[RPBE//rev-vdW-DF2] surface reaction HN(CH3)2_ads → N(CH3)2_ads + H_ads on single-crystal W(110): activation barrier from the adsorbed reactant = 0.89 eV, energy of the transition state relative to the gas-phase reactant = 0.32 eV
[rev-vdW-DF2] the reaction CHCHCH* → C2H2* + CH* on Si-terminated CoSi2(111) (remark: this method missed its lab check): activation barrier from the adsorbed reactant = 1.32 eV